Relaxed structures from a DFT study of Al on Sn's site next to N on O's site in SnO2 (P42/mnm)

They can include metastable forms, forms that only their symmetry keeps from distorting, and reference structures, such as a clean host or a free molecule. Many lattices were held, and may come from another functional. Learned potentials proposed many of the starting structures, and made any amorphous part.

A supercell with the defect (1 Al, 1 N, 47 O and 23 Sn atoms, charge +4), relaxed in r2SCAN:
72
Lattice="0 0 -9.602 -9.5191 0 3.2007 4.7596 9.5191 0" pbc="T T T"
O -0.886 0.939 -8.055
O 0.972 3.791 -8.056
Sn -2.499 2.372 -7.951
O -0.829 5.625 -7.995
O 0.964 8.577 -8.022
Sn 2.334 7.089 -7.936
N -4.647 8.23 -6.554
O 3.348 8.102 -6.464
O -3.301 1.42 -6.366
O -8.036 1.479 -6.402
O -6.165 3.306 -6.414
O -1.476 3.284 -6.422
Sn 0.087 4.617 -6.406
Sn -4.765 4.767 -6.409
O -3.247 6.169 -6.38
O 1.482 6.152 -6.376
O -1.516 8.067 -6.387
Sn 0.005 9.493 -6.398
Sn -0.126 0.154 -6.333
O -5.667 0.899 -4.813
O -0.98 1.019 -4.753
Sn -7.038 2.385 -4.801
Sn -2.438 2.447 -4.79
O 0.905 3.686 -4.778
O -3.872 3.875 -4.79
O -0.827 5.566 -4.82
O -5.671 5.753 -4.833
Sn -2.201 6.962 -4.801
Sn 2.393 7.15 -4.823
O 0.898 8.534 -4.815
O -8.039 1.374 -3.261
O 1.457 6.147 -3.267
O -3.357 6.308 -3.257
Sn -0.113 0.09 -3.175
O -3.339 1.441 -3.224
O -6.223 3.308 -3.171
O -1.514 3.326 -3.173
Sn 0.016 4.675 -3.182
Sn -4.793 4.797 -3.203
O -1.529 8.09 -3.24
O 3.267 8.11 -3.204
Sn -0.005 9.493 -3.215
Sn 2.302 7.083 -1.717
O -5.677 0.884 -1.606
Sn -7.13 2.3 -1.59
Sn -2.514 2.392 -1.645
O 0.947 3.807 -1.574
O -3.819 3.923 -1.587
O -5.656 5.748 -1.607
O -0.926 5.702 -1.591
Sn -2.444 7.183 -1.597
O -3.922 8.65 -1.582
O 0.934 8.579 -1.592
O -0.922 1.013 -1.545
O 3.62 8.092 -0.142
O -3.32 1.468 0.003
Al -0.241 1.531 0.007
O -1.255 3.082 0.018
O -6.209 3.292 -0.018
Sn -4.8 4.798 -0.003
Sn 0.062 4.812 -0.023
O -3.331 6.27 0.04
O 1.534 6.291 -0.016
O -1.525 8.096 0.042
Sn -0.013 9.503 0.001
O -8.033 1.352 0.077
O -5.641 0.907 1.616
Sn -7.056 2.378 1.596
O -3.822 3.893 1.572
O -5.678 5.742 1.611
Sn -2.262 7.019 1.611
O -4.142 8.361 1.886

A supercell with the defect (1 Al, 1 N, 47 O and 23 Sn atoms, charge +4), relaxed in HSE06:
72
Lattice="0 0 -9.602 -9.5191 0 3.2007 4.7596 9.5191 0" pbc="T T T"
O 0.975 3.796 -8.052
O -0.883 0.953 -8.045
O -0.819 5.619 -7.998
O 0.964 8.577 -8.019
Sn -2.503 2.376 -7.949
Sn 2.33 7.087 -7.928
N -4.657 8.235 -6.572
O 3.348 8.104 -6.463
O -3.311 1.431 -6.368
O -8.04 1.5 -6.401
O -6.164 3.305 -6.414
O -1.48 3.283 -6.419
Sn 0.089 4.611 -6.404
Sn -4.767 4.771 -6.409
O -3.235 6.164 -6.381
O 1.481 6.158 -6.372
O -1.509 8.051 -6.386
Sn 0.003 9.492 -6.397
Sn -0.133 0.164 -6.326
O -5.674 0.892 -4.813
O -0.992 1.018 -4.754
Sn -7.037 2.386 -4.8
Sn -2.447 2.451 -4.789
O 0.911 3.691 -4.778
O -3.877 3.881 -4.788
O -0.819 5.557 -4.818
O -5.673 5.754 -4.831
Sn -2.19 6.946 -4.802
Sn 2.393 7.153 -4.821
O 0.903 8.544 -4.814
O -8.043 1.378 -3.255
O 1.457 6.152 -3.266
O -3.346 6.304 -3.256
Sn -0.118 0.101 -3.182
O -3.344 1.447 -3.22
O -6.222 3.304 -3.174
O -1.518 3.325 -3.175
Sn 0.019 4.669 -3.18
Sn -4.793 4.8 -3.202
O -1.524 8.078 -3.242
O 3.269 8.109 -3.204
Sn -0.007 9.493 -3.215
Sn 2.301 7.082 -1.721
O -5.678 0.878 -1.604
O -0.918 1.026 -1.553
Sn -7.126 2.302 -1.59
Sn -2.517 2.395 -1.645
O 0.949 3.812 -1.573
O -3.828 3.919 -1.587
O -5.657 5.745 -1.607
O -0.917 5.697 -1.589
Sn -2.442 7.183 -1.597
O 0.934 8.58 -1.592
O -3.926 8.656 -1.582
O 3.625 8.094 -0.154
O -3.314 1.469 0.005
Al -0.245 1.54 0.008
O -1.26 3.085 0.019
O -6.209 3.289 -0.017
Sn -4.798 4.798 -0.004
Sn 0.071 4.813 -0.024
O -3.321 6.265 0.038
O 1.543 6.299 -0.014
O -1.52 8.085 0.043
Sn -0.01 9.5 0.001
O -8.039 1.362 0.073
O -5.645 0.898 1.614
Sn -7.053 2.378 1.595
O -3.828 3.892 1.574
O -5.681 5.736 1.607
Sn -2.253 7.006 1.611
O -4.149 8.356 1.888

A supercell with the defect (1 Al, 1 N, 47 O and 23 Sn atoms, charge +4), relaxed in PBEsol:
72
Lattice="0 0 -9.602 -9.5191 0 3.2007 4.7596 9.5191 0" pbc="T T T"
O -0.883 0.939 -8.057
O 0.946 3.765 -8.063
Sn -2.501 2.367 -7.951
O -0.816 5.639 -7.99
O 0.954 8.566 -8.023
Sn 2.337 7.089 -7.939
N -4.648 8.219 -6.554
O 3.341 8.107 -6.463
O -3.284 1.403 -6.362
O -8.013 1.452 -6.401
O -6.177 3.318 -6.415
O -1.491 3.295 -6.423
Sn 0.088 4.612 -6.406
Sn -4.765 4.768 -6.409
O 1.498 6.137 -6.378
O -3.245 6.171 -6.38
O -1.534 8.085 -6.386
Sn 0.008 9.489 -6.398
Sn -0.126 0.157 -6.335
O -5.649 0.909 -4.813
O -0.965 1.033 -4.752
Sn -7.033 2.384 -4.802
Sn -2.438 2.449 -4.79
O 0.885 3.669 -4.776
O -3.887 3.864 -4.79
O -0.814 5.578 -4.821
O -5.66 5.761 -4.833
Sn -2.201 6.968 -4.801
Sn 2.395 7.15 -4.825
O 0.88 8.513 -4.815
O -8.025 1.362 -3.263
O 1.473 6.129 -3.269
O -3.356 6.308 -3.258
Sn -0.113 0.091 -3.173
O -3.325 1.427 -3.226
O -6.241 3.32 -3.168
O -1.531 3.34 -3.172
Sn 0.013 4.673 -3.18
Sn -4.794 4.797 -3.203
O -1.548 8.107 -3.24
O 3.255 8.117 -3.204
Sn -0.004 9.491 -3.215
Sn 2.3 7.081 -1.718
O -5.662 0.896 -1.607
Sn -7.136 2.295 -1.589
Sn -2.517 2.388 -1.644
O 0.923 3.784 -1.568
O -3.826 3.92 -1.587
O -0.917 5.715 -1.594
O -5.64 5.761 -1.606
Sn -2.449 7.184 -1.598
O -3.935 8.644 -1.583
O 0.923 8.57 -1.592
O -0.915 1.018 -1.544
O 3.613 8.096 -0.139
O -3.311 1.455 0.003
Al -0.225 1.549 0.009
O -1.269 3.091 0.018
O -6.223 3.3 -0.02
Sn -4.802 4.797 -0.002
Sn 0.054 4.817 -0.024
O -3.324 6.265 0.041
O 1.543 6.28 -0.016
O -1.54 8.11 0.04
Sn -0.015 9.501 0
O -8.017 1.337 0.078
O -5.623 0.918 1.617
Sn -7.054 2.377 1.597
O -3.828 3.888 1.573
O -5.667 5.752 1.612
Sn -2.262 7.026 1.612
O -4.145 8.361 1.883

A supercell with the defect (1 Al, 1 N, 47 O and 23 Sn atoms, charge +4), relaxed in RPBE:
72
Lattice="0 0 -9.602 -9.5191 0 3.2007 4.7596 9.5191 0" pbc="T T T"
O -0.866 0.941 -8.071
O 0.907 3.724 -8.07
Sn -2.501 2.348 -7.953
O -0.789 5.686 -7.987
O 0.925 8.531 -8.026
Sn 2.34 7.084 -7.943
O 3.331 8.119 -6.466
N -4.658 8.223 -6.518
O -3.237 1.349 -6.36
O -7.999 1.406 -6.401
O -1.522 3.329 -6.43
O -6.214 3.354 -6.417
Sn 0.081 4.615 -6.408
Sn -4.758 4.764 -6.41
O -3.212 6.135 -6.38
O 1.53 6.099 -6.38
O -1.585 8.141 -6.384
Sn 0.009 9.483 -6.398
Sn -0.113 0.146 -6.349
O -5.606 0.949 -4.815
O -0.918 1.067 -4.76
Sn -7.033 2.383 -4.805
Sn -2.431 2.443 -4.792
O 0.846 3.635 -4.778
O -3.921 3.817 -4.79
O -0.791 5.625 -4.822
O -5.631 5.786 -4.838
Sn -2.213 6.992 -4.803
Sn 2.397 7.145 -4.825
O 0.842 8.463 -4.814
O -7.992 1.321 -3.271
O 1.507 6.091 -3.266
O -3.353 6.297 -3.264
Sn -0.11 0.094 -3.17
O -3.28 1.377 -3.23
O -6.276 3.35 -3.167
O -1.562 3.374 -3.173
Sn 0.008 4.676 -3.184
Sn -4.797 4.793 -3.205
O 3.235 8.143 -3.201
O -1.597 8.157 -3.242
Sn -0.005 9.486 -3.216
Sn 2.304 7.08 -1.714
O -5.63 0.936 -1.611
Sn -7.144 2.292 -1.592
Sn -2.518 2.378 -1.645
O 0.887 3.748 -1.565
O -3.842 3.896 -1.587
O -0.906 5.747 -1.601
O -5.609 5.79 -1.604
Sn -2.459 7.183 -1.598
O 0.89 8.532 -1.59
O -3.958 8.617 -1.579
O -0.896 1.034 -1.539
O 3.591 8.139 -0.11
O -3.288 1.416 -0.001
Al -0.207 1.583 0.008
O -1.287 3.11 0.018
O -6.255 3.328 -0.023
Sn -4.806 4.793 -0.001
Sn 0.041 4.824 -0.025
O -3.304 6.235 0.045
O 1.562 6.247 -0.018
O -1.581 8.149 0.043
Sn -0.023 9.5 0
O -7.987 1.301 0.08
O -5.586 0.958 1.62
Sn -7.057 2.375 1.598
O -3.852 3.85 1.569
O -5.641 5.78 1.615
Sn -2.27 7.04 1.616
O -4.155 8.362 1.912
